formula, space group, system, theory, result
CuAg₄, -, "(001)-cut slab, thickness ≈ 11 Å, indexed as {103} in the underlying tetragonal cell", HISS, work function 4.07 eV
Ni₂HfSi₂(100) slab, I4/mmm, t_film = 7.4 Å, DFT-r2SCAN, surface energy 2.45 J/m²
AuYSi, P-6m2, -, r2SCAN+SOC, density of states within about 0.4 eV of the Fermi level 0.493 states/eV per atom
CoIr(10-10) slab, P-3m1, t_film = 4.6 Å, HISS, theoretical band gap 0.00 eV